Simulation summary

According to DFT-r2SCAN, La5Ga3 (P4/ncc) has a resistivity times mean free path along worst axis of 48.4 ×10⁻¹⁶ Ω m² and a spin polarisation of current of 5 %.

According to DFT-r2SCAN, Zr3Pd4P4 (Pm) has a resistivity times mean free path along worst axis of 171 ×10⁻¹⁶ Ω m².

According to DFT-r2SCAN, AgMg₂Ca (P4/nmm) has a resistivity times mean free path along worst axis of 12.9 ×10⁻¹⁶ Ω m².

At the DFT-r2SCAN level, ZnY₃N (Cmcm) shows a resistivity times mean free path along worst axis of 66.1 ×10⁻¹⁶ Ω m² and a spin polarisation of current of 3 %.

According to DFT-r2SCAN, Rh₄CaP₃ (P4/mmm) has a resistivity times mean free path along worst axis of 21.8 ×10⁻¹⁶ Ω m².

According to DFT-r2SCAN, Au₂PtMg₃La₃ (P6̄2m) has a resistivity times mean free path along worst axis of 17.4 ×10⁻¹⁶ Ω m².

At the DFT-r2SCAN level, AlGa₂Zr₆ (P6̄2m) shows a resistivity times mean free path along worst axis of 46.7 ×10⁻¹⁶ Ω m².

At the DFT-r2SCAN level, AuNi₆Mo (P4/mmm) shows a resistivity times mean free path along worst axis of 50.9 ×10⁻¹⁶ Ω m².

According to DFT-r2SCAN, ThGe2 (Cmcm) has a resistivity times mean free path along worst axis of 56.5 ×10⁻¹⁶ Ω m².

According to DFT-r2SCAN, Sn₂In₆RhLa₂ (P4/mmm) has a resistivity times mean free path along worst axis of 28.3 ×10⁻¹⁶ Ω m².

At the DFT-r2SCAN level, Ag₃YCa₂ (P4/mmm) shows a resistivity times mean free path along worst axis of 15.6 ×10⁻¹⁶ Ω m².

According to DFT-r2SCAN, IrY₂ (Pnma) has a resistivity times mean free path along worst axis of 35.1 ×10⁻¹⁶ Ω m².

According to DFT-r2SCAN, Au₂Pt₂Y₅ (Cmce) has a resistivity times mean free path along worst axis of 40.0 ×10⁻¹⁶ Ω m².

At the DFT-r2SCAN level, SnAlBa (Pnma) shows a resistivity times mean free path along worst axis of 78.3 ×10⁻¹⁶ Ω m².

At the r²SCAN+rVV10 level, SnVSe4 (C2/m) shows a resistivity times mean free path along worst axis of 121 ×10⁻¹⁶ Ω m².

According to DFT-r2SCAN, Pt₃Ni (C2/m) has a resistivity times mean free path along worst axis of 13.0 ×10⁻¹⁶ Ω m² and a spin polarisation of current of 9 %.

At the DFT-r2SCAN level, ZnCoTi (Cmcm) shows a resistivity times mean free path along worst axis of 28.1 ×10⁻¹⁶ Ω m².

At the r²SCAN+rVV10 level, BiLa₆P₂Te₃ (C2/m) shows a resistivity times mean free path along worst axis of 58.4 ×10⁻¹⁶ Ω m².

At the r²SCAN+rVV10 level, AmKS₂ (R3̄m) shows a resistivity times mean free path along worst axis of 336 ×10⁻¹⁶ Ω m² and a spin polarisation of current of 100 %.

According to DFT-r2SCAN, LaPtZn3 (Cmcm) has a resistivity times mean free path along worst axis of 41.8 ×10⁻¹⁶ Ω m².

According to DFT-r2SCAN, Co₃TmB₂ (P6/mmm) has a resistivity times mean free path along worst axis of 25.7 ×10⁻¹⁶ Ω m² and a spin polarisation of current of 22 %.

At the DFT-r2SCAN level, Y₃P₂Se (Immm) shows a resistivity times mean free path along worst axis of 24.3 ×10⁻¹⁶ Ω m².

At the DFT-r2SCAN level, Sr4Pd3Si (Pmm2) shows a resistivity times mean free path along worst axis of 90.9 ×10⁻¹⁶ Ω m².

At the DFT-r2SCAN level, Cu₂PtSc₅ (I4/mcm) shows a resistivity times mean free path along worst axis of 41.8 ×10⁻¹⁶ Ω m².